Within AM05, neutral V_Ba in BaZnAlSi2 (I-4m2, tetragonal) (25-atom cell, μi = μi(pure element)) (remark: doubtful: it includes the strain energy of another functional's geometry) is found to have a defect formation energy of 2.49 eV. Neutral V_C (site 2 of 2) in W4C3 (I4/mmm, tetragonal) (C-rich case, periodic cell with 35 atoms) was studied in hybrid DFT (HSE06) (remark: doubtful: it includes the strain energy of another functional's geometry), where its defect formation energy equals -0.40 eV. Within DFT (r2SCAN), neutral O_i in BaPdGa (P6_3/mmc, hexagonal) (24-atom cell, μi = μi(pure element)) is found to have a defect formation energy of -4.02 eV. Within DFT (r2SCAN), neutral V_Ag (site 1 of 3) in Ag5Al3 (C2/m, monoclinic) (Ag-rich case, periodic cell with 24 atoms) is found to have a defect formation energy of 0.62 eV. Neutral V_Au in YAuSi (P-6m2, hexagonal) (36-atom cell, μi = μi(pure element)) was studied in MS1 (remark: doubtful: it includes the strain energy of another functional's geometry), where its defect formation energy equals 2.38 eV. A neutral Pb interstitial in PbVO3Cl (Pnma) (48-atom cell, from the pure elements) was studied in hybrid DFT (HSE06), where its defect formation energy equals 1.26 eV. Within DFT (r2SCAN), neutral Al_i in Sc12TiAl3 (P4/mmm, tetragonal) (32-atom cell, μi = μi(pure element)) is found to have a defect formation energy of 1.14 eV. Within N12, a neutral In vacancy (site 3 of 3) in InGaSb2 (Pm) (24-atom cell, from the pure elements) (remark: doubtful) is found to have a defect formation energy of 1.82 eV. Within MS-PBEl, neutral V_Al (next to 9 Al and 3 Ga) in Ag3Ga2Al6 (R-3m, rhombohedral) (44-atom cell, μi = μi(pure element)) (remark: doubtful: it includes the strain energy of another functional's geometry) is found to have a defect formation energy of 0.56 eV. Neutral V_Ta (next to 8 Ru, 4 Ta and 2 Ti) in TiTaRu2 (Cmmm, orthorhombic) (24-atom cell, μi = μi(pure element)) was studied in r²SCAN-L (remark: doubtful: it includes the strain energy of another functional's geometry), where its defect formation energy equals 0.89 eV. A neutral vanadium antisite on the Ga site (site 1 of 2) in V12Ga3Sn (Pmmm, orthorhombic) (32-atom cell, μi = μi(pure element)) was studied in DFT (PBEsol), where its defect formation energy equals 0.47 eV. A neutral Xe interstitial in NaHgSe (C2/m) (24-atom cell, from the pure elements) was studied in DFT (r2SCAN) (remark: doubtful: the cell, or its vacuum, may be too small for this result), where its defect formation energy equals 1.45 eV.